Computed values

electron-impact ion-pair formation from gas-phase TaF$_{5}$(NH$_{3}$) giving TaF$_{4}$(NH$_{3}$)⁺ and F⁻ was studied in r²SCAN-D4//ωB97X-D3(BJ) (remark: not checked against measurements), where its thermochemical threshold energy at 0 K equals 9.46 eV.

Within r²SCAN+rVV10, a free-standing ($\bar{1}$11) slab of monoclinic (P21/c) Hf$_{0.5}$Zr$_{0.5}$O$_{2}$ with 6 cation layers (Hf and Zr in alternate planes, bare, doped with 1 La for Hf and 1 interstitial H per 44 Å² cell, dopants in the second cation layer) (remark: not checked against measurements) is found to have a mean effective coordination number of La of 6.6, a mean bond length of La of 2.363 Å, a mean Bader charge of La of 2.14 e, a shortest distance from La to H of 3.82 Å and a mean change in the bond vectors far from the dopants of 0.02 Å.

Al replacing Zn (AlZn) in IGZO [P2/m] (Cs-symmetry configuration with q = +1, row-wise Ga–Zn order) was studied in RPBE at r²SCAN's lattice, where its mean distance from Al to 4 O neighbours (for the defect's Al) equals 1.817 Å.

Within r²SCAN on r²SCAN+rVV10 geometries, a surface Ti atom (bonded to 8 Si, and to N of the adsorbate; level with the adsorbate-free surface's top heavy atom) beside intact adsorbed pyridine on clean C54-TiSi$_{2}$(001) (adsorbed at an areal density of 0.64/nm²) (remark: the thin slab distorts; the surface is metastable, as it has a lower form) is found to have a Bader charge of Ti (ground state) of 1.31 e and a Bader charge of Ti (with the core hole, counting its charge) of 0.91 e.